Simulation summary

| Compound | Space group | Case | Theory | Remark | Relaxed interlayer spacing (layers 1 and 2 from the top) [Å] | Relaxed interlayer spacing (layers 2 and 3 from the top) [Å] | Relaxed interlayer spacing (layers 3 and 4 from the top) [Å] |
|---|---|---|---|---|---|---|---|
| Ta2N | No. 164 | unsupported (10-10) film with a thickness of 0.71 nm, made, 8 atomic layers, both faces Ta-terminated and cut 0.89 Å above the next Ta layer | r2SCAN | magnetic here, unlike the bulk, perhaps spuriously | 0.796 | 0.852 | 0.889 |
| Al3Pt2 | No. 164 | unsupported (10-10) film with a thickness of 2.99 nm, made, 25 atomic layers, both faces Al-terminated | r2SCAN | - | 1.197 | 1.208 | 1.161 |
| TaP | No. 109 | unsupported (001) film with a thickness of 0.57 nm, made, 4 atomic layers, unlike faces with the top one Ta-terminated, with 9 F atoms/nm² adsorbed in an ordered layer on the top face | r2SCAN | - | 0.989 | 1.888 | 0.983 |